First-principles data

hybrid DFT (HSE06) predicts that a gadolinium atom occupying an indium lattice site in bixbyite In2O3 (Wyckoff position 24d, coordinated by 6 O at an average distance of 2.19 Å) has a distance from the Gd atom to its nearest neighbour, O (charge 0) of 2.23 Å and a displacement of the Gd atom from the lattice site (charge 0) of 0.01 Å.

DD-RSH-CAM predicts that a gadolinium atom occupying a titanium lattice site in tetragonal perovskite BaTiO3 (remark: the perfect host is probably unstable at 0 K) has a distance from the Gd atom to its nearest neighbour, O (charge +1) of 2.18 Å, a displacement of the Gd atom from the lattice site (charge +1) of 0.09 Å, a distance from the Gd atom to its nearest neighbour, O (charge -1) of 2.20 Å and a displacement of the Gd atom from the lattice site (charge -1) of 0.08 Å.

DD-RSH-CAM gives Gd on Hf's site in HfZrO4 (P21) (an ordered alloy) a distance from the Gd atom to its nearest neighbour, O (charge +1) of 2.16 Å, a displacement of the Gd atom from the lattice site (charge +1) of 0.13 Å, a distance from the Gd atom to its nearest neighbour, O (charge -1) of 2.19 Å and a displacement of the Gd atom from the lattice site (charge -1) of 0.07 Å.